SrZrO<sub>3</sub>/KTaO<sub>3</sub>, coherently strained to (001)-oriented LaScO<sub>3</sub> by a dielectric-dependent hybrid with spin–orbit coupling => hole barrier from the first layer into the second -0.433 eV, computed first layer's gap 5.90 eV, computed second layer's gap 3.65 eV
chalcopyrite BeSiAs2 in I-42d by r2SCAN+rVV10 => bulk modulus 86 GPa
R-3m RbDyS2(10-14) on P63/mmc MoSe2(0001) by r2SCAN+rVV10 => work of separation 0.335 J/m², shortest distance across 3.48 Å, interface dipole -0.385 eV
P42/mnm NiF2(100) on P63/mmc MoTe2(0001) by r2SCAN+rVV10 => work of separation 0.319 J/m², shortest distance across 3.28 Å, interface dipole 0.459 eV
orthorhombic MgB<sub>7</sub> (001)/hexagonal InN (10-10) by r2SCAN+rVV10 with HSE06 band edges => valence offset (film less substrate) 0.532 eV, conduction offset (film less substrate) 2.00 eV
triclinic CaGe<sub>2</sub>O<sub>5</sub> (100) with a cubic Mo<sub>3</sub>Ga (100) overlayer by r2SCAN+rVV10 => shortest distance across 2.04 Å, interface dipole -2.35 eV
cubic LiCl (100) with a wolframite-type InNbO<sub>4</sub> (010) overlayer by r2SCAN+rVV10 => work of separation 0.997 J/m², shortest distance across 1.95 Å, interface dipole 0.386 eV
2D heterostructure phosphorene/ZrS<sub>2</sub> by r2SCAN+rVV10 with HSE06 band edges (remark: unreliable, as it has next to no gap) => electron barrier from the lower sheet into the upper 1.07 eV
La<sub>2</sub>SiO<sub>5</sub> (100) (X1 oxyorthosilicate type)/Sb (0001) interface by r2SCAN+rVV10 (remark: this method failed a lab check: a work of adhesion's change between two substrates) => work of separation 0.400 J/m², work of adhesion (at most twice the metal's surface energy) 0.398 J/m²
orthorhombic Ag<sub>3</sub>PS<sub>4</sub> (100) with a cubic YPt<sub>3</sub> (110) overlayer by r2SCAN+rVV10 (remark: this method failed a lab check: work of separation) => work of separation 2.10 J/m²
orthorhombic ZnGeN<sub>2</sub> (010)/tetragonal WO<sub>3</sub> (001) by r2SCAN+rVV10 with HSE06 band edges => valence offset (film less substrate) 1.61 eV, conduction offset (film less substrate) 3.21 eV
Pm-3m FeNi3(111) on P6/mmm YGa2(0001) by r2SCAN+rVV10 => work of separation 3.45 J/m², shortest distance across 2.50 Å, contact potential 0.848 eV